Calculated properties

Calculations on trigonal Co3LiO4 (space group P-3m1, no. 164) with r²SCAN+U yield a density of 5.28 g/cm³ and an energy above competing phases of 78 meV/atom.
With r²SCAN, we obtain for orthorhombic PbAg2GeS4 (space group Ama2, no. 40) a density of 5.68 g/cm³, an energy above competing phases of -1 meV/atom and a cohesive energy of 3.44 eV/atom.
With r²SCAN, we obtain for monoclinic Pt2PaGd (space group P2_1/m, no. 11) a density of 14.38 g/cm³, an energy above competing phases of 16 meV/atom, a cohesive energy of 6.57 eV/atom and a states at Fermi level of 1.07 per eV per atom.
Calculations on tetragonal Sn2In4AuAg2 (space group I4/mmm, no. 139) with r²SCAN yield a density of 8.38 g/cm³, a cohesive energy of 2.89 eV/atom and a states at Fermi level of 0.37 per eV per atom.
With GGA-PBEsol, we obtain for orthorhombic LiBC3 (space group Cmmm, no. 65) a density of 2.08 g/cm³ and a states at Fermi level of 0.04 per eV per atom.
With r²SCAN, we obtain for rhombohedral CuLa2TlO6 (space group R-3, no. 148) a density of 7.95 g/cm³ and a cohesive energy of 5.25 eV/atom.
With r²SCAN, we obtain for LiAgAl2S4 (space group I-4) a density of 3.01 g/cm³ and an energy above competing phases of -1 meV/atom.
Calculations on rhombohedral AlFeBi2O6 (space group R3, no. 146) with r²SCAN+U yield a density of 8.34 g/cm³ and an energy above competing phases of 45 meV/atom.
Experimentally, NaOCN (R3m) has a density of 1.937 g/cm³ (F5_1 type). With r²SCAN, we obtain for rhombohedral NaOCN (space group R3m, no. 160) a density of 1.95 g/cm³, an energy above competing phases of 21 meV/atom and a cohesive energy of 5.12 eV/atom.
With r²SCAN+rVV10, we obtain for half-Heusler BiPdLa a density of 9.23 g/cm³, an energy above competing phases of -83 meV/atom and a cohesive energy of 4.83 eV/atom.
Calculations on tetragonal Pb2AuPt2Y2 (space group P-4m2, no. 115) with r²SCAN yield a density of 12.17 g/cm³, an energy above competing phases of 60 meV/atom, a cohesive energy of 4.90 eV/atom and a states at Fermi level of 0.38 per eV per atom.
Calculations on monoclinic AlSc2Si2 (space group C2/c, no. 15) with r²SCAN yield a density of 3.30 g/cm³, an energy above competing phases of 29 meV/atom, a cohesive energy of 4.91 eV/atom and a states at Fermi level of 0.50 per eV per atom.
Calculations on cubic IrTeBr (space group F-43m, no. 216) with r²SCAN+D4 yield a density of 8.13 g/cm³ and an energy above competing phases of 48 meV/atom.
Calculations on tetragonal SrCsBr3 (space group P4/mbm, no. 127) with optB86b-vdW yield a density of 3.82 g/cm³ and an energy above competing phases of 12 meV/atom.
As measured, Pb(OH)2 (phase not stated) has a density of 5.69 g/cm³. With r²SCAN+rVV10, we obtain for Pb(OH)2 (space group Cmc21) a density of 6.61 g/cm³, an energy above competing phases of 76 meV/atom and a cohesive energy of 3.77 eV/atom.
With r²SCAN, we obtain for tetragonal Hf3GeO8 (space group I-42m, no. 121) a density of 9.42 g/cm³ and a cohesive energy of 7.11 eV/atom.
Calculations on orthorhombic CuCs4Cl5 (space group Amm2, no. 38) with r²SCAN+rVV10 yield a density of 4.04 g/cm³, an energy above competing phases of 32 meV/atom and a cohesive energy of 3.36 eV/atom.
With r²SCAN+U+rVV10, we obtain for tetragonal ReVBr6 (space group P4_2/m, no. 84) a density of 4.95 g/cm³ and an energy above competing phases of 42 meV/atom.
When WSe2 (P63/mmc) is measured, the density is 9 g/cm³ (hexagonal) and the cohesive energy is 5.13 eV per atom (heats of formation). Calculations on WSe2 (space group P63/mmc) with GGA-PBE yield a density of 7.79 g/cm³, an energy above competing phases of -561 meV/atom and a cohesive energy of 5.11 eV/atom.
Calculations on orthorhombic Re2CaO6 (space group Pmc2_1, no. 26) with r²SCAN yield a density of 7.82 g/cm³, an energy above competing phases of 29 meV/atom, a cohesive energy of 5.89 eV/atom and a states at Fermi level of 0.21 per eV per atom.
With r²SCAN, we obtain for spinel Co2ZnS4 a density of 4.70 g/cm³, an energy above competing phases of 5 meV/atom and a cohesive energy of 3.89 eV/atom.
With r²SCAN+U+rVV10, we obtain for monoclinic FeMn2Cl6 (space group C2/m, no. 12) a density of 3.12 g/cm³ and an energy above competing phases of 1 meV/atom.
With r²SCAN, we obtain for tetragonal AlInCu2S4 (space group I-4, no. 82) a density of 4.18 g/cm³, an energy above competing phases of 5 meV/atom and a cohesive energy of 4.00 eV/atom.
In experiments on YMn2Ge2 (I4/mmm), the density is 6.63 g/cm³ (ThCr2Si2 type, powder, 293 K, from lattice constants, neutron diffraction). With r²SCAN, we obtain for YMn2Ge2 (space group I4/mmm) a density of 6.32 g/cm³ and a cohesive energy of 4.25 eV/atom.
With rev-vdW-DF2, we obtain for monoclinic Ta3Cs2I6Cl3 (space group C2/m, no. 12) a density of 5.93 g/cm³ and an energy above competing phases of 55 meV/atom.
With r²SCAN+rVV10, we obtain for monoclinic As2TeSe2 (space group Cm, no. 8) a density of 5.09 g/cm³, an energy above competing phases of 53 meV/atom and a cohesive energy of 2.85 eV/atom.
Calculations on triclinic V4LiO5 (space group P-1, no. 2) with r²SCAN+U yield a density of 5.06 g/cm³ and an energy above competing phases of 0 meV/atom.
With r²SCAN+rVV10, we obtain for triclinic SnTl2Te2 (space group P-1, no. 2) (spin-restricted) a density of 7.84 g/cm³ and a cohesive energy of 2.93 eV/atom.
With GGA-PBE, we obtain for monoclinic Os3Ni2W (space group P2_1/m, no. 11) a density of 17.95 g/cm³, an energy above competing phases of 17 meV/atom, a cohesive energy of 7.24 eV/atom and a states at Fermi level of 0.58 per eV per atom.
With r²SCAN, we obtain for cubic SnCaBa (space group F-43m, no. 216) a density of 3.80 g/cm³ and a cohesive energy of 3.16 eV/atom.
Calculations on rhombohedral Zr3Sc3N2S4 (space group R3m, no. 160) with r²SCAN yield a density of 4.98 g/cm³, a cohesive energy of 6.16 eV/atom and a states at Fermi level of 0.476 per eV per atom.
With r²SCAN+U, we obtain for cubic TcWRb2O6 (space group Fm-3m, no. 225) a density of 7.25 g/cm³ and an energy above competing phases of 111 meV/atom.